First-principles data

Formula  Symmetry  System  measured  Functional  Result
NaCuNiO2  Pnma  -  -  r2SCAN  net magnetic moment μ 0.40 μ_B/atom
4H-SiC  P63mc  +0.75% biaxial strain in the (0001) plane  unstrained SiC (3C, F-43m): smallest direct gap 6.0 eV (298 K)  GW (G₀W₀@PBE)  calculated minimum direct energy gap 4.285 eV